Calculated properties

Li2CaTiO4 in I-42m was studied in r2SCAN+U, where its volume equals 11 Å³/atom.
Within r2SCAN, a (100)-oriented surface of strontium zinc oxide (Sr₂ZnO₃) in Immm, orthorhombic is found to have a surface energy of 0.8 J/m2.
Within a learned potential, on slabs that it relaxed and DFT didn't, SrSF in Cmce, orthorhombic is found to have a mean surface energy of the equilibrium shape, from slabs that a learned potential relaxed and DFT didn't of 0.65 J/m², a share of the equilibrium shape on its main form of face, from slabs that a learned potential relaxed and DFT didn't of 56 %, a flatness of the equilibrium shape, from slabs that a learned potential relaxed and DFT didn't of 1.06, an elongation of the equilibrium shape, from slabs that a learned potential relaxed and DFT didn't of 1 and a sphericity of the equilibrium shape, from slabs that a learned potential relaxed and DFT didn't of 0.94.
Within r2SCAN, silver titanium tin sulfide (Ag₆Ti₂SnS₉) in R3, rhombohedral is found to have a net moment of 0.0 μB/atom.
Within r2SCAN+rVV10, the (10-1) surface of Cu2Hg2CdBe3Al2Te10 in C2 is found to have a surface energy of 0.5 J/m2.
Within PBEsol, Hf₃Zr₂Hg₂C₂N₂ in R3̄m, rhombohedral is found to have a volume of 15 Å³/atom.
Ga₂Ge₂O₇ in P2₁/c, monoclinic was studied in r2SCAN, where its depth of the self-trapped hole's level equals 2.16 eV and its hole self-trapping energy equals 0.99 eV.
barium titanium niobium oxide (Ba₂TiNbO₆) in Fm3̄m, cubic was studied in r2SCAN, where its surface energy of the lowest termination of the easiest face equals 0.91 J/m² and its work function of the lowest termination of the easiest face equals 1.93 eV.